Computed values

Na₂Te (sodium telluride) (space group Pnma, orthorhombic)
functional: GGA-PBE
heat of formation: -0.91 eV/atom
experimental value: Na2Te (II): formation enthalpy = -84 kcal/mol

TiZr₃O₈ (space group Amm2, orthorhombic)
functional: LDA
remark: doubtful: it includes the strain energy of another functional's geometry
heat of formation: -3.70 eV/atom

Ge₃Si₃N₈ (space group R3, rhombohedral)
functional: GGA-PBEsol
heat of formation: -0.65 eV/atom

Al3GaS6 (space group R3)
functional: r²SCAN
remark: doubtful: it includes the strain energy of another functional's geometry
heat of formation: -1.07 eV/atom

NiCu2 (space group I4/mmm)
functional: GGA-PBEsol
heat of formation: 0.02 eV/atom

SnGe₂O₆ (space group C222, orthorhombic)
functional: LDA
remark: doubtful: it includes the strain energy of another functional's geometry
heat of formation: -1.62 eV/atom

Mo₂Zr₃Si₃ (space group P6₃/mcm, hexagonal)
functional: GGA-PBE
heat of formation: -0.72 eV/atom

Ni5Ga3 (space group Cmmm)
functional: GGA-PBE
heat of formation: -0.37 eV/atom